r²SCAN run on Y3PdAg2In3 in P-62m finished: real permittivity ε′ at 633 nm = 0.52, imaginary dielectric function ε_2(633 nm) = 15
r²SCAN run on BaPt3P in P4/nmm, #129 finished: mean atomic volume = 19 Å³/atom
r²SCAN run on Zr2Au3Al2 in C2/m, #12 finished: ΔH_f = -0.6 eV/atom
r²SCAN run on HfTi2Al in Cmcm finished: real permittivity ε′ at 633 nm = 3.2, imaginary dielectric function ε_2(633 nm) = 23
r²SCAN run on Y2CuSi in Amm2, #38 finished: μ_0M_s = 0.046 T, electron spin polarisation at ε_F = 39 %
r²SCAN run on Gd2MgTiO6 in P21/c finished: number of electrons in occupied 2p states per O atom = 5.0, centroid of the occupied O 2p PDOS (E_VBM = 0) = -1.82 eV
r2SCAN+U run on LiGe2VO6 in P21/c finished: average QTAIM charge of Li = 0.91 e, average QTAIM charge of Ge = 2.49 e, average QTAIM charge of V = 2.00 e, average QTAIM charge of O = -1.32 e
r²SCAN run on Pd2AuAs in Cmcm, #63 finished: mean atomic volume = 16 Å³/atom
r²SCAN run on Cu3Si in Imm2, #44 finished: elastic stiffness constant C11 = 220 GPa, elastic stiffness constant C12 = 115 GPa, elastic stiffness constant C13 = 135 GPa, elastic stiffness constant C22 = 295 GPa, elastic stiffness constant C23 = 113 GPa, elastic stiffness constant C33 = 227 GPa
r2SCAN+rVV10 run on Ca3P in Pnma, #62 finished: mean atomic volume = 31 Å³/atom
r2SCAN+U run on Cu3O2(SeO4) in Cmcm, #63 finished: maximum sphere-projected spin moment = 0.66 μ_B, energy of the lowest competing magnetic order relative to the lowest altermagnetic order = -26 meV per magnetic atom
r²SCAN run on YMgGa2 in P4/mmm, #123 finished: average QTAIM charge of Y = 1.39 e, average QTAIM charge of Mg = 1.42 e, average QTAIM charge of Ga = -1.41 e
r²SCAN run on BaCu2Sb2 in I4/mmm, #139 finished: average interband dielectric loss factor ε″ over the 800–2500 nm band = 12
r2SCAN+rVV10 run on MnCrTe4 in P2/m, #10 finished: mean atoms-in-molecules (AIM) basin volume for Mn = 12.3 Å³, mean atoms-in-molecules (AIM) basin volume for Cr = 12.0 Å³, mean atoms-in-molecules (AIM) basin volume for Te = 33.4 Å³
r²SCAN run on ScHfZn3 in Cmcm, #63 finished: hyperbolic bandwidth = 0.00 eV, average interband dielectric loss factor ε″ over the 800–2500 nm band = 37
HSE06 run on MnV(PO4)2(OH)2 in P-1, #2 finished: theoretical band gap E_g = 2.8 eV
r²SCAN run on Ba2NpN3 in Cmme, #67 finished: number of electrons in occupied 5p states per Ba atom = 5.9, centroid of the occupied Ba 5p PDOS (E_VBM = 0) = -12.99 eV, number of electrons in occupied 6d states per Np atom = 2.2, centroid of the occupied Np 6d PDOS (E_VBM = 0) = -2.89 eV, number of electrons in occupied 5f states per Np atom = 4.0, centroid of the occupied Np 5f PDOS (E_VBM = 0) = -1.19 eV
r2SCAN+rVV10 run on Cu3ZrTe4 in P-43m, #215 finished: real permittivity ε′ at 633 nm = 9.3, imaginary dielectric function ε_2(633 nm) = 0.62
r²SCAN run on Pd3CuAg in P-1, #2 finished: free-carrier plasma frequency = 3.49 eV, √⟨v_F²⟩ = 2.72 ×10⁵ m/s, figure of merit ρ_0λ = 14.6 ×10⁻¹⁶ Ω m², minimum plasma frequency = 3.05 eV, largest principal plasma frequency = 3.89 eV, ρ × λ (best axis) = 13.5 ×10⁻¹⁶ Ω m²
r2SCAN+rVV10 run on WMo3Te2S6 in P-6m2 finished: DOS-weighted average of E − E_F over occupied Te 5p states = -3.74 eV, number of electrons in occupied 3p states per S atom = 4.3, DOS-weighted average of E − E_F over occupied S 3p states = -4.71 eV
r²SCAN run on MgZnGa in C2/m, #12 finished: L* (CIELAB colour) = 88, CIELAB a* = -1, yellowness (b*) = -3, chroma C* = 4
r²SCAN run on PdRhTe in P2_1/m, #11 finished: interband imaginary permittivity ε″ at 3 eV = 12, interband imaginary permittivity ε″ at 5 eV = 6.2
r2SCAN+U+rVV10 run on TlMoBr6 in P-1, #2 finished: conduction-band effective mass = 1.00 m0
r²SCAN run on Sc3NiIn in P6_3/mmc, #194 finished: theoretical band gap E_g = 0.0 eV